Simulation summary

Compound	Space group	Case	Functional	Remark	Surface energy per unit area [J/m2]
RbKPt2O4	Amm2	(010) surface, 4.7 Å film	MACE-MPA-0 (machine-learned potential)	-	0.18
ScZn3Zr2 (110)	P4/mmm	slab thickness = 9.3 Å	DFT (r2SCAN)	-	1.67
Al3Co2Pt (101)	P4/mmm	slab thickness = 10.7 Å	HISS	doubtful: it includes the strain energy of another functional's geometry	2.52
Al2Ca3Ge4 (110)	C2/m	slab thickness = 3.8 Å	PET-OMAD-S (machine-learned potential)	-	0.87